With PBEsol, we obtain for the neutral point defect Mo_W in intermetallic Ta6WMo in I4/mmm (32-atom host supercell, chemical potentials taken from the elemental phases) an energy of formation of -0.21 eV.
Calculations on the neutral point defect v_Zr (13-fold site) in zirconium sulfide (Zr3S) in P1 (32-site supercell, μ_S at the S-rich limit) with r²SCAN+D3(BJ)-ATM yield an energy of formation of 0.64 eV.
With PBEsol, we obtain for the neutral point defect v_Ba in BaO8Cl2 in Fddd (44-atom host supercell, chemical potentials taken from the elemental phases) an energy of formation of 11.25 eV.
With LDA, we obtain for the neutral point defect Hg_Na in sodium mercury bromide (Na2HgBr4) in Cmmm (28-atom host supercell, chemical potentials taken from the elemental phases) (remark: doubtful) an energy of formation of 3.54 eV.
With HSE06, we obtain for the neutral point defect v_Cu (site 3 of 3) in intermetallic Sr2Cu4Ga3Sn in P-4m2 (30-atom host supercell, chemical potentials taken from the elemental phases) (remark: doubtful: it includes the strain energy of another functional's geometry) an energy of formation of 0.64 eV.
Calculations on the neutral point defect H_i in hafnium zirconium cobalt silicide (Hf2ZrCo4Si4) in Immm (33-atom host supercell, chemical potentials taken from the elemental phases) with HSE06 (remark: doubtful: it includes the strain energy of another functional's geometry) yield an energy of formation of 0.06 eV.
Calculations on a neutral Ga vacancy in CuAu-ordered Ga2AsSb in P-4m2 (32-atom cell, from the pure elements) with PET-OMAD-S+D3(BJ) (machine-learned potential) yield an energy of formation of 1.97 eV.
Calculations on the neutral point defect v_Se (5-fold site) in potassium selenide (K2Se5) in C2/m (28-site supercell, μ_K at the K-rich limit) with r²SCAN yield an energy of formation of -0.46 eV.